Simulation summary

ωB97X-D3(BJ) predicts that the Al(CH3)2Cl + BBr3 → Al(CH3)BrCl + BBr2CH3 ligand-exchange transition state in the gas phase (singlet path) has a forming B–C bond length of 2.47 Å and a B–C Mayer bond order (forming bond) of 0.24.
r2SCAN meta-GGA predicts that a Si dangling bond (backed by three C) with added SH near the interface of nitrided SiO2 on the polar faces of 4H-SiC (0.7 Å into the 4H-SiC from interface 1, the Si face, (0001), of 4H-SiC against nitrided SiO2) (remark: one site in one model; the site was built around H, so may be tight; a lower structure may be missing; its depth differs with its charge; not checked against measurements) has a SH-radical binding energy (bound if >0), q = 0 before and after binding of 3.30 eV, a binding energy (positive if bound) relative to a free SH radical (Fermi level at the VBM of 4H-SiC) of 2.23 eV, a binding energy (positive if bound) relative to a free SH radical (Fermi level at mid-gap of 4H-SiC) of 3.30 eV and a binding energy (positive if bound) relative to a free SH radical (Fermi level at the CBM of 4H-SiC) of 3.14 eV.
HSE06 hybrid DFT predicts that the point defect Mo_Ti in rutile titanium dioxide (#136) (net spin 0 μB at charge +2 and 1 μB at charge +1) (remark: depends on the cell's size) has an ε(+2/+1) − Ev of 2.24 eV and an Ec − ε(+2/+1) of 1.18 eV.
PBE0-D3(BJ) on r2SCAN+rVV10 geometries gives the reaction Hf-O + HCl → Hf-Cl + H-O of one molecule with one Hf-O bond in Hf2Si2O5N2 in non-crystalline form (at one 1.97 Å bond picked as typical, with the attacked Hf bonded to 4 O and 2 N, and the leaving O to 2 Hf at an angle of 132° to the bond) (remark: a learned potential made the glass; the molecule falls apart with no barrier; the attacked bond doesn't fully break) a theoretical supercell band gap at Γ in the product state of 4.99 eV.
r2SCAN meta-GGA predicts that a Zn atom (neighbours O at 1.92, 2.00 and 2.12 Å; H at 1.63 Å; nearest metal Ga at 2.93 Å; 1.64 Å from the defect) at an O vacancy with one H 3.8 Å away (charge -1; as H on metal; the missing O was bonded to 1 In, 1 Ga and 2 Zn; the metals nearest to the vacant site are Zn at 1.6 Å, In at 1.6 Å, Zn at 2.1 Å, Zn at 2.4 Å and Ga at 2.9 Å) in amorphous 1:1:4 indium-gallium-zinc oxide (remark: not checked against measurements; a learned potential made the glass; it may ionize in a larger cell; metals trap two of the electrons, and in HSE06 such forms are almost never as stable as charge +1; without the cell's charged background, about 0.2 eV higher per unit of positive charge; with the core hole its sign may differ) has an initial-state Zn 1s binding energy relative to the average for zinc in the defect-free film of 0.83 eV and an initial-state Zn 1s core-level binding energy shift relative to the same atom in the defect-free structure of 0.63 eV.
PBEsol on HSE06 geometries gives Hf on Al's site next to Si on Al's site in wurtzite AlN (P63mc) (charge +1, spin 1/2, about C1 symmetry) (remark: sensitive to the k-mesh) a total spin population on the Al atoms of 0.27 electrons, a total spin population on the Hf atoms of 0.40 electrons, a total spin population on the N atoms of 0.31 electrons and a total spin population on the Si atoms of 0.02 electrons.
r2SCAN meta-GGA predicts that interstitial aluminum at the (11-21) twin boundary in TaN (WC structure type) (one solute atom per 0.66 nm²) (remark: not checked against measurements) has an interstitial segregation energy from bulk TaN at the lowest-energy segregation site (negative if exothermic) of -5.71 eV.
PBEsol on HSE06 geometries predicts that C_O–Ta_Hf in monoclinic hafnium oxide (#14) (charge +2, spin 1/2, on the O site with 3 Hf at a mean 2.08 Å, about C1 symmetry, nucleus: Ta with 6 O at 1.98 to 2.19 Å and 1 C at 2.05 Å, part of the defect, 2.05 Å from the atom with the most spin) (remark: transition-metal guests' couplings missed their lab check; the orbital term is left out, and may be large; the isotropic part lacks core polarization) has a ¹⁸¹Ta anisotropic hyperfine parameter b (A∥ = a + 2b) of -8.43 MHz.
HISS predicts that interstitial-type H defect near the interface of an orthorhombic Hf0.5Zr0.5O2(100) layer on non-crystalline Al2O3 (6.5 Å into the orthorhombic Hf0.5Zr0.5O2 from interface 1, bonded to 1 O at charge +1, bonded to 1 Hf + 1 Zr at charge -1) (remark: one site in one model; its depth differs with its charge; the same calculation in HSE06 missed its lab check) has a defect charge transition energy (+1/-1) above the valence band edge of orthorhombic Hf0.5Zr0.5O2 of 4.67 eV.
r2SCAN meta-GGA predicts that V_O with NH added near the Al2O3/Si(001) interface (0.2 Å into the amorphous Al2O3 from interface 1, the upper (001) face of Si against Al2O3) (remark: one site in one model; this method missed its lab check) has a relaxed N-H bond length, charge 0 of 1.022 Å, a harmonic N-H stretch frequency at charge 0 of 3378 cm⁻¹, an anharmonic N-H stretch vibration wavenumber, q = 0 of 3211 cm⁻¹, a harmonic ω(N-D) at charge state 0 of 2468 cm⁻¹ and an anharmonic ν(N-D), q = 0 of 2379 cm⁻¹.
rev-vdW-DF2 gives a bilayer of GaSe-type GaInS2 (S-In-Ga-S from the bottom) on SnS2 sliding from AbC AbbA to AbC BccB stacking (sites lettered from the bottom, anions in capitals, strained to a common lattice) (remark: not checked against measurements) an a of 3.705 Å, a change in the electrostatic potential step (top vacuum minus bottom vacuum) of -3.8 mV, a magnitude of ΔP_2D/2 on switching (out-of-plane dipole per unit area) of 0.017 pC/m and a peak interlayer shear stress (out of AbC AbbA stacking) of 341 MPa.
HSE06 on r2SCAN geometries gives an O atom (bonded to 3 In; 2.14 Å from the defect) at interstitial H (charge -1; as a hydroxyl; nearest metals Ga at 2.5 Å, In at 2.6 Å, In at 2.6 Å, Ga at 2.6 Å and In at 3.1 Å) in amorphous In-Ga-Zn oxide (In:Ga:Zn = 3:1:1) (remark: such values missed their lab check; a learned potential made the glass; metals trap two of the electrons, and in HSE06 such forms are almost never as stable as charge +1) a nuclear quadrupole coupling constant C_Q of ¹⁷O of 4.44 MHz.
HSE06 hybrid DFT gives a regular O atom (as a self-trapping site) near the interface of amorphous HfO2 on amorphous SiO2 (1.1 Å into the amorphous HfO2 from interface 1, at a site bonded to 2 Hf) (remark: one site in one model; this method missed its lab check) an a_iso (17O, atom with the most spin, q = +1) of -41.4 MHz.
r2SCAN+rVV10 gives the reaction Ti(NMe2)4 → Ti(NMe2)3* + NMe2* (dissociative adsorption) on bare β-Si3N4(0001) (1.50 nm² cell) a zero-point vibrational energy (ZPVE) correction to the barrier from the adsorbed state of -0.04 eV, a ZPE correction to the TS energy (relative to separated reactants) of 0.05 eV and a zero-point vibrational energy (ZPVE) correction to the adsorption energy prior to reaction of 0.09 eV.
HSE06 hybrid DFT gives Ga_Hf–W_Hf in HZO (#7) (polar orthorhombic phase, Hf and Zr in alternate (001) planes, charge 0, spin 1/2, about C1 symmetry) a total spin population on the Ga atoms of 0.00 electrons, a total spin population on the Hf atoms of 0.01 electrons, a total spin population on the O atoms of 0.21 electrons, a total spin population on the W atoms of 0.76 electrons and a total spin population on the Zr atoms of 0.03 electrons.
harmonic transition-state theory on optB88-vdW//rev-vdW-DF2 gives the reaction Al(C2H5)2F* → Al(C2H5)F* + C2H5* on Al-terminated NiAl(100) (remark: the same calculation in rev-vdW-DF2 missed its lab check on barriers; no saddle, as the path falls straight to the products) a log10 of the forward rate coefficient in s⁻¹ at 200 °C of 13.0, a log10 of the forward rate coefficient in s⁻¹ at 300 °C of 13.1, a log10 of the forward rate coefficient in s⁻¹ at 400 °C of 13.1, a base-10 logarithm of the per-site reverse rate constant in s⁻¹ at 300 °C and unit coverages of 7.0 and a log10 of the reaction probability per gas-surface collision at 300 °C of 0.0.
DD-PBE0 on HSE06 geometries predicts that P_Si–V_C in 3C-silicon carbide (#216) (3C polytype, charge +2, spin 1/2, about C3v symmetry, nucleus: Si with 4 C at 1.87 to 1.91 Å, 3.03 Å from the atom with the most spin, mean of 3 alike) (remark: the isotropic part lacks core polarization) has a Si-29 contact hyperfine constant of -19.0 MHz and an A_dip(²⁹Si) (A∥ = A_iso + 2A_dip) of -3.23 MHz.
DFT (PBEsol) predicts that the band of the skeletal bend at N bonded to two C and two Ir (mixed with the rock of CH3 bonded to N; the higher in wavenumber of 2 such; one mode per cell) at the reacting site after the step SiMe3* → SiMe2* + Me* (earlier: SiMe3(NMe2) dissociates at its bond to NMe2) on bare Ir(111) (1.0 nm² cell) (remark: such values missed their lab check in r2SCAN+rVV10; the product may have lower forms) has a harmonic vibrational frequency of 514 cm⁻¹.
CCSD(T)//ωB97X-D3(BJ) gives the gas-phase dissociative electron attachment e⁻ + SeMe(OSiMe3) → Se(OSiMe3) + CH3⁻ (remark: not checked against measurements) a thermochemical reaction threshold ΔE(0 K) of 2.52 eV.
RPBE ΔSCF on r2SCAN+rVV10 geometries gives an O atom (in C4O4W; bonded to C; one of 4 alike) of the adsorbed product of the step W(CO)5* → W(CO)4* + CO* (earlier: W(CO)6 dissociates at its bond to CO) on clean Cu(111) (coverage 1.14 per nm²) (remark: its lab check passed, but had no case like this; the product may have lower forms) an O 1s binding energy (referenced to the Fermi level, calibrated to one measured line) of 531.55 eV.
DFT (PBEsol) gives the tetragonal phase of HfO2 (space group P42/nmc) with N and H substituted on 1.56% and 1.56% of the anion sites, respectively (stress-free, Hf32O62NH cell) (remark: the same calculation in r2SCAN+rVV10 missed its lab check) a relative energy (polar Pca2_1 phase = 0) of 72.5 meV per formula unit.
RPBE on rescaled r2SCAN geometries gives an added hydrogen atom in amorphous W36Si14N50 (in one cell, at the highest saddle of the easiest endless path, with nearby atoms Si 1.63, W 1.76, N 2.09 Å away, without zero-point energy) (remark: not checked against measurements; for H in metallic glasses such barriers are mostly above the measured ones; a learned potential made the glass) a permeability activation energy EΦ per atom referenced to H2(g) of 1.33 eV and an activation barrier for diffusion of 1.56 eV.
HSE06 on r2SCAN geometries gives a Zn atom (bonded to 4 O; 3.40 Å from the defect) at interstitial H (charge -1; as H on metal; nearest metals Ga at 1.6 Å, Ga at 1.9 Å, Zn at 3.1 Å, In at 3.1 Å and Ga at 3.4 Å) in amorphous In-Ga-Zn oxide (In:Ga:Zn = 2:1:2) (remark: such values missed their lab check; a learned potential made the glass; usually not the lowest form at this charge; includes a lasting rearrangement of the glass) a ⁶⁷Zn C_Q of 34.8 MHz.
PBEsol on HSE06 geometries predicts that Tc replacing Zn in wurtzite ZnO (charge +1, spin 2, about Cs symmetry, nucleus: Tc with 5 O at 2.05 to 2.19 Å, part of the defect and with the most spin) has a net spin within the atom's Voronoi cell of 2.936 electrons.
LAK on r2SCAN geometries predicts that a Ga atom (bonded to 4 O at 1.82 to 1.92 Å) in amorphous Ga-Zn oxide (Ga:Zn = 5:1) (defect-free, quenched sample 4) (remark: such values missed their lab check; a learned potential made the glass) has a ⁷¹Ga quadrupole coupling constant (C_Q) of 18.0 MHz.
r2SCAN ΔSCF on r2SCAN+rVV10 geometries gives a Ti atom (bonded to 4 Cl, and to 2 O of the surface) of intact adsorbed TiCl4 on clean amorphous Al2O3 (coverage 0.90 per nm²) (remark: its lab check passed, but had no case like this; one small patch, and a learned potential made the glass; its calibration, in a metal, may not carry over; at best metastable, as a reacted form is lower; less sure, as electrons probably drifted into a level that the hole pulls down; less sure for a transition metal in a compound) an EB(Ti 2p3/2) (adsorbate-free surface E_vac = 0, calibrated to one experimental line) of 464.15 eV.
DD-PBE0 on HSE06 geometries predicts that the point defect Cd_Ge in rutile germanium dioxide (charge 0, spin 1, about D2h symmetry, nucleus: Ge with 6 O at 1.84 to 1.93 Å, 2.94 Å from the atom with the most spin, mean of 2 alike) has a ⁷³Ge quadrupolar coupling constant of -27.0 MHz and a net spin within the atom's Voronoi cell of -0.004 electrons.
r2SCAN meta-GGA predicts that a W atom (bonded to 2 O at 2.08 to 2.33 Å and 6 W at 2.68 to 3.22 Å; in the electrode's outer plane) in a stack of amorphous Al2O3 between W(110) electrodes (remark: one small model of the interface; the stack has a lower, rebuilt form) has a Bader charge on W in the ground state of 0.52 e.
rev-vdW-DF2 predicts that adsorbed Al(CH3)3 on Al-terminated Al3Ti(110) carrying 10.0 pre-adsorbed Cl per nm² (1.4 nm² cell) (remark: this method missed its lab check on clean surfaces; the surface itself rearranges; an adsorbed state may be short-lived; the layer has a lower arrangement that the search missed; may include a further rebuilding of the surface; it binds differently on the clean surface) has a ΔE_ads relative to the clean surface (positive = weaker adsorption) of 0.38 eV.
LAK on r2SCAN+rVV10 geometries gives 2H-MoS2 (P63/mmc) substitutionally doped with oxygen to 3.7×10²⁰ cm⁻³ (1% of the sulfur sites) (bulk layered crystal, periodic array of neutral dopants, at the undoped r2SCAN+rVV10 lattice, no spin-orbit coupling) (remark: not checked against measurements) an Ω_cell × rms electron–dopant matrix element Mkk′ for k and k′ 0.79 Å⁻¹ apart at 0.01 eV from the band edge of 5 eV Å³.
r2SCAN meta-GGA predicts that B trapped at a vacancy of P in MoP (P-6m2) (B next to 6 Mo) (remark: rough, from a coarse k-mesh) has a trace of the relaxation volume tensor of -6.1 Å^3.
ωB97M-V//r2SCAN+rVV10 predicts that Zr(NMe2)4 adsorbed on a free monolayer of WS2 (coverage 0.72 per nm², intact) (remark: not checked against measurements) has a binding energy to the surface (negative if bound) of -0.94 eV.